compound & system & method & remark & shift of the electrostatic potential in the vacuum above relative to that in the vacuum below [V] & change in the SnS$_{2}$ conduction band edge measured from the polar layer's conduction band edge [eV] & change in the average electrostatic potential at the SnS$_{2}$ atoms relative to that at the polar-layer atoms [V] \\
\hline
SnS$_{2}$/In$_{2}$Te$_{3}$ heterobilayer with polar α-In$_{2}$Se$_{3}$-type In$_{2}$Te$_{3}$ & switching-induced change, dipole away from SnS$_{2}$ to toward SnS$_{2}$, 2×2/√3×√3R30° cell, polar layer strained & optB86b-vdW & not checked against measurements; rough, as the gap is nearly or fully closed & 0.997 & -0.185 & 0.162 \\